Computed values

r²SCAN+U gives LaZn3Ti4O12 in Im-3 a DOS at the Fermi level of 0.14 per eV per atom.

r²SCAN gives LaIrSiP in P4/nmm (remark: metallic, and in good metals electrons carry most of the heat) an electronic thermal conductivity from the Wiedemann–Franz law at room temperature of 17 W/mK, a B/G of 1.68, a longitudinal acoustic velocity of 5.04 km s⁻¹, a shear-wave speed c_s of 2.90 km s⁻¹, a mean sound velocity v_m of 3.22 km s⁻¹, a Debye temperature θ_D of 354 K and a κ_min of 0.82 W/mK.